Calculated properties

Q: What does HISS+SOC give for Zn$_2$Hg$_4$Se$_3$S$_3$ (P1, triclinic) (on the lattice of Cd2Hg4Se3S3)?
A: The calculated minimum direct band gap is 1.037 eV.

Task: estimate the HSE06 result for Sr$_3$PbO$_4$ (Amm2, orthorhombic).
Answer: calculated minimum direct band gap 2.747 eV

Q: What does rVV10 give for C$_5$N$_4$ (R3c, rhombohedral) (at 0.5 GPa)?
A: The calculated minimum direct band gap is 5.534 eV.

Task: estimate the HSE06 result for CsHSe (R3m, rhombohedral).
Answer: calculated minimum direct band gap 3.758 eV

Q: What does HSE06 give for KC$_2$O$_2$ (C2/m, monoclinic)?
A: The calculated minimum direct band gap is 4.303 eV.

Task: estimate the PBEsol result for ordered RbBr$_{0.5}$I$_{0.5}$ (R-3m, rhombohedral).
Answer: calculated minimum direct band gap 3.740 eV

Q: What does HSE06 give for ZnIn$_4$As$_4$Se (R3m, rhombohedral)?
A: The calculated minimum direct band gap is 0.506 eV.

Q: What does PBEsol give for Ag$_2$CdSiSe$_4$ (I-42m, tetragonal) (+1% uniaxial strain along [001])?
A: The calculated minimum direct band gap is 0.337 eV.

Task: estimate the HSE06 result for CuInSnTe3Se (P1).
Answer: calculated minimum direct band gap 1.175 eV

Task: estimate the HSE06 result for BaSr$_2$As$_2$ (P-3m1, trigonal) (remark: doubtful: two programs disagree under PBEsol).
Answer: calculated minimum direct band gap 2.163 eV

Q: What does HSE12 give for Sn5SSe3Te (R3m) (on the lattice of Pb5SSe3Te)?
A: The calculated minimum direct band gap is 0.362 eV.

Task: estimate the revPBE0 result for alpha-NaFeO2-type SrHfN$_2$.
Answer: calculated minimum direct band gap 2.557 eV